saddle point for the gas-phase WCl5 + H2O2 → W(OOH)Cl4 + HCl protonolysis reaction, along the doublet reaction coordinate by ωB97X-D3(BJ) -> r(W–Cl) for the bond being broken 2.61 Å, W–Cl Mayer BO (bond being broken) 0.50, r(H–O) for the bond being broken 1.39 Å, H–O Mayer BO (bond being broken) 0.24, distance between the W and O atoms of the bond being made 2.00 Å, Mayer bond order of the developing tungsten–oxygen bond 0.87
a (001) superlattice of perovskite BaTiO3 and BaSnO3, 2 and 2 cation planes in turn, stress-free, space group Amm2, pseudocubic axes a ≤ b, single domain at 0 K and fixed strain by LDA (remark: the same calculation in r2SCAN+rVV10 missed its lab check; its symmetry isn't settled) -> smallest principal static dielectric constant εs,min 22.8, middle principal value of the diagonalised static permittivity tensor 30.3, largest eigenvalue of the static dielectric tensor 30.5
neutral aqueous hydrolysis of Si(OH)2F–OSi(OH)3 (a cluster mimicking SiO2) at the Si–O bond, 6 additional explicit water molecules, pure water, associative mechanism by PBE0-D3(BJ)/SMD//B3LYP-D4 (remark: this method missed its lab check) -> ΔG(separated reactants → reactant complex) at 25 °C -13.7 kJ/mol, Gibbs free energy of the first transition state (Si-O bond formation) relative to the separated reactants at 25 °C 26.1 kJ/mol, G_rel of the 1st intermediate (adduct, T = 25 °C, referenced to separated reactants) 20.9 kJ/mol, relative free energy at 25 °C of the adduct formed as the second intermediate, with the sum of the isolated reactants set to zero 32.5 kJ/mol, relative Gibbs energy of the third transition state (hydrogen transfer, 25 °C, separated reactants = 0) 37.3 kJ/mol, Gibbs free energy change for forming the third intermediate (adduct) from the isolated reactants at 25 °C 39.1 kJ/mol
an adlayer of NiCp on Al-terminated Ni2Al3(10-11), 1.21 nm² cell by RPBE//rev-vdW-DF2 (remark: not checked against measurements) -> integral formation energy per adsorbate at 0.8 nm⁻², Ni(s)/CH4(g)/H2(g) references 4.66 eV, integral formation energy per adsorbate at 1.7 nm⁻², Ni(s)/CH4(g)/H2(g) references 4.70 eV, integral formation energy per adsorbate at 2.5 nm⁻², Ni(s)/CH4(g)/H2(g) references 4.88 eV, integral formation energy per adsorbate at 3.3 nm⁻², Ni(s)/CH4(g)/H2(g) references 5.32 eV, integral formation energy per adsorbate at 4.1 nm⁻², Ni(s)/CH4(g)/H2(g) references 5.98 eV
a vacancy of O at the 180° domain wall on (010) in polar orthorhombic (Pca21) HfO2, with the tetragonal pattern reversed and the polar layers in register, which is locally Pbca, at -2% biaxial strain across the polar axis, charge 0, defect at (0.25, 0.75, 0.25) of the non-polar parent's cell, 3-fold O site, one defect per 52 Å² of wall by HSE06 on r2SCAN+rVV10 geometries (remark: not checked against measurements) -> defect–wall interaction energy, with attraction counted as positive 0.018 eV, magnitude of the defect energy difference between the two domains 0.000 eV
cubic Y2O3 (space group No. 206), Va_Y defect, on Y bonded to 6 O at 2.28 Å on average, magnetization 3 μB per cell at charge +2 and 2 μB per cell at charge +1 by HSE06 (remark: the spin is unsure) -> total mass-weighted distortion ΔQ (+2/+1) 2.68 amu^½ Å, ΔR_max between charge states +2 and +1 0.18 Å
orthorhombic antipolar ZrO2 (space group No. 61, Pbca) containing uncompensated oxygen vacancies on 3.12% of the O sublattice, in its most stable orientation for a coherent match to the (001) plane of the polar polymorph under +2% biaxial strain, Zr32O62 supercell by PBEsol (remark: not checked against measurements) -> shortest pseudocubic lattice parameter 4.932 Å, intermediate pseudocubic lattice parameter 5.153 Å, longest cell edge in the pseudocubic setting 5.359 Å
amorphous SiO2 surface model (OH coverage = 4.1 nm⁻²), band of the Si-O stretch of OH bonded to Si (mixed with the Si-O stretch of O bonded to Hf and Si; the higher in wavenumber of 2 such; one mode per cell) at the reacting site after the step O-H* + O-HfCl3* → (O)2HfCl2* + HCl (earlier: HfCl4 binds at O-H and loses Cl as HCl), 1.5 nm² supercell by rev-vdW-DF2 (remark: such values missed their lab check in r2SCAN+rVV10; one small patch, and a learned potential made the glass; the product may have lower forms) -> harmonic frequency 1001 cm-1
interstitial H in amorphous In2O3 (in cells of 150 atoms), 150-atom sample no. 6 by r2SCAN + transition-state theory (remark: a learned potential made the glass; the activation energy is too high, to judge by measurements on In-Ga-Zn oxides) -> Ea from an Arrhenius fit of the defect diffusivity over 100–400 °C, charge state +1 1.45 eV, log₁₀(D₀ / cm² s⁻¹) for charge state +1, 100–400 °C -0.8
oxygen vacancy near the interface of germanium (001) with Al2O3, Al2O3/Ge(001) interface 1 (upper Ge face), 6.0 Å into the a-Al2O3, site coordinated by 3 Al by HSE06 (remark: one site in one model; one charge is only metastable; includes a wider rearrangement of the stack; this method missed its lab check) -> trap energy ET − EV for the +1/0 transition, referenced to the Ge valence band 1.31 eV, CTL (+1/0) depth below the Ge CBM -0.64 eV, E(+1/0) − EV, with EV of amorphous Al2O3 3.57 eV, trap depth below the conduction band of amorphous Al2O3, +1/0 transition 1.86 eV
α-AlF3(01-12) decorated with a single added AlF3 unit, ligand transfer F* + Al(CH3)3 → CH3* + AlF(CH3)2, which hands CH3 to the added Al atom (originally bonded to 5 F; already with 2 CH3 in place of as many F), surface unit cell of 1.92 nm² by rev-vdW-DF2//r2SCAN+rVV10 (remark: r2SCAN+rVV10 missed its lab check on barriers; a lower path may exist; other bonds change too; the saddle may be that of another motion) -> E(TS) − E(adsorbed state) 1.76 eV, transition-state energy vs. reactants at infinite separation 0.08 eV, reverse barrier from the adsorbed products 0.99 eV
one Cl atom replacing one O atom in amorphous In-Ga oxide (In:Ga atomic ratio 3:1), site mean by HSE06 (relaxed in HSE06) + transition-state theory with r2SCAN prefactors (remark: a learned potential made the glass; not checked against measurements; a lower hop is often missed; one hop doesn't show how mobile it is) -> log₁₀(k/s⁻¹) for the lowest-barrier Cl hop to another site, q = +1, 100 °C -4.8, log₁₀(k/s⁻¹) for the lowest-barrier Cl hop to another site, q = +1, 250 °C 0.3, log₁₀(k/s⁻¹) for the lowest-barrier Cl hop to another site, q = +1, 400 °C 3.1
extra Ga atom in amorphous SiOₓ with x = 1.75, total charge +3, EF halfway between the band edges, sample mean over cells with the metal at each cell's lowest-energy site by DD-PBE0 on r2SCAN geometries (remark: not checked against measurements; the glass is a bond-switching model) -> E_sol vs. isolated Ga atom 3.58 eV
Si–O bond-breaking reaction of water with Si(OSiH3)3-OH (a cluster mimicking SiO2) promoted by F⁻(aq), 3 additional explicit water molecules, 1 M etchant, associative mechanism by LC-ωPBE-D3(BJ)/SMD//B3LYP-D4 (remark: this method missed its lab check) -> maximum Gibbs energy rise from the reactants or any minimum to a later transition state at 25 °C 72.3 kJ/mol, log10 of the reaction rate per bond in 1/s from the Eyring equation at 25 °C with 1 M etchant 0.1
NH2/H-terminated GaN(10-10) (one NH2 on each top-layer Ga, one H on each top-layer N), O atom (bonded to N of the surface) of reacted O3 (split into H2NO (with NH2 from the slab, with no bond to the surface) and O2 (on Ga)), surface coverage 1.01 nm⁻² by r2SCAN+rVV10 (remark: other products may be lower) -> r(O_ads–N_surf) 1.29 Å, z coordinate relative to the highest non-hydrogen atom of the slab without adsorbate 1.1 Å
alpha-Al2O3, nearest-neighbor Ca_Al–C_O pair, charge -1, spin 1, about C1 symmetry, nucleus: C with 3 Al at 1.91 to 2.08 Å and 1 Ca at 2.34 Å, part of the defect and with the most spin by DD-PBE0 on HSE06 geometries -> isotropic ¹³C hyperfine coupling constant 26.8 MHz, ¹³C anisotropic hyperfine parameter b (A∥ = a + 2b) -35.7 MHz, atomic spin population (Voronoi partitioning) 1.512 electrons
Ti5Si3 (space group No. 193), bromine trapped by the silicon vacancy, Br coordinated by 9 Ti and 2 Si, vacancy formation energy included, Br referenced to Br2 gas and removed Si to elemental Si by RPBE on rescaled r2SCAN geometries (remark: not checked against measurements) -> solution energy E_sol excluding zero-point energy 2.33 eV, solution energy with zero-point vibrational energy (ZPVE) evaluated at the r2SCAN level 2.35 eV
Mo (space group No. 229), Ru on one Mo site paired with F displaced from the center of a second, vacant Mo site, 108-site cell, d_pair = 3.45 Å, site-to-site distance 2.73 Å, no host neighbors in common, CN(F–Mo) = 5 by RPBE on rescaled r2SCAN geometries (remark: the same calculation in r2SCAN missed its lab check on indium's pairs in Cu and Ag; may include binding to the vacancy beside F) -> pair binding energy (positive when binding is favorable) 0.372 eV
zb-ZnS(110) with one H2S per outermost Zn, 1/3 dissociated into SH + H, Cl atom (in Cl4Hf; bonded to Hf, and to Zn of the surface) of reacted HfCl4 (turned into Cl4H2HfS (with H2S from the slab, on S and Zn)), surface coverage 0.82 nm⁻² by PBEsol ΔSCF on r2SCAN+rVV10 geometries (remark: its lab check passed, but had no case like this; the surface is metastable, as it has a lower form; other products may be lower) -> Cl 2p3/2 binding energy (referenced to the vacuum level of the adsorbate-free surface, calibrated to one measured line) 203.58 eV
V2AlC (space group No. 194), Ta diffusing by the vacancy mechanism, substitutional on the Al site, paired with V_Al by RPBE on r2SCAN geometries (remark: the same calculation in r2SCAN missed its lab check; diffusion in real samples may be far faster) -> activation energy for diffusion including the vacancy formation energy relative to bulk aluminum 3.84 eV
single tantalum adatom at a close-packed step of Nb(110) by transition-state theory on PBEsol (remark: the same calculation in r2SCAN+rVV10 missed its lab check on barriers) -> per-path rate constant for adatom hopping on the terrace at 25 °C 1.5e+06 s⁻¹, per-path rate constant for adatom hopping on the terrace at 100 °C 2.4e+07 s⁻¹, per-path rate constant for adatom hopping on the terrace at 250 °C 5.2e+08 s⁻¹, per-path rate constant for adatom hopping on the terrace at 400 °C 2.9e+09 s⁻¹
amorphous indium-zinc oxide (2:1 In:Zn), O atom (of those within 4 Å) whose 1s level changes most at an O vacancy (charge +2) by LAK with a full core hole on r2SCAN geometries (remark: such values missed their lab check; a learned potential made the glass; some sites aren't minima in HSE06; some sites include a lasting rearrangement of the glass) -> photon energy at which the O K-edge absorption cross-section rises to 0.25 Mb (mean of 35 sites, 1 eV broadening, calibrated on the experimental ZnO peak) 531.17 eV, O K-edge onset (σ = 0.25 Mb, 1 eV broadening, calibrated to expt. ZnO peak, min. of 35 sites) 530.43 eV, photon energy at which the O K-edge absorption cross-section rises to 0.25 Mb (highest of 35 sites, 1 eV broadening, calibrated on the experimental ZnO peak) 531.85 eV, 1σ spread in the O K-edge onset energy across 35 sites 0.29 eV, O K-edge XANES onset at 0.25 Mb (mean of the 4 sites with 2 In and 1 Zn nearest neighbours, broadened by 1 eV, energy scale aligned to the measured ZnO peak) 531.08 eV, O K-edge XANES onset at 0.25 Mb (mean of the 3 sites with 2 In and 2 Zn nearest neighbours, broadened by 1 eV, energy scale aligned to the measured ZnO peak) 531.22 eV
amorphous In-Ga-Zn-O (In:Ga:Zn = 2:1:3), O atom (bonded to 3 In and 1 Zn; 2.73 Å from the defect) at an O vacancy holding two H (charge 0; as two H on metals; the missing O was bonded to 3 In and 1 Zn; nearest metals In at 2.0 Å, Zn at 2.3 Å, In at 2.5 Å, In at 2.5 Å and Zn at 2.6 Å) by HSE06 on r2SCAN geometries (remark: such values missed their lab check; a learned potential made the glass) -> ¹⁷O quadrupolar coupling constant C_Q -3.13 MHz
RhSi (space group No. 62), He_i defect, ground-state configuration, 4 Si and 5 Rh around He, gaseous He as reservoir by PBEsol on rescaled r2SCAN geometries (remark: not checked against measurements) -> solution energy E_sol excluding zero-point energy 3.59 eV, solution energy with zero-point vibrational energy (ZPVE) evaluated at the r2SCAN level 3.72 eV